DFT results

- bare Pt(111), ordered monolayer of the phosphonic acid C10H6F17O3P (R-PO(OH)2 → RPO3* + H2, R = 1H,1H,2H,2H-perfluorodecyl), 2.5 molecules per nm², 1 per cell: rev-vdW-DF2 (remark: this kind of calculation missed its lab check; such tilts were far too large) angle between the chain axis and the surface normal 50 degrees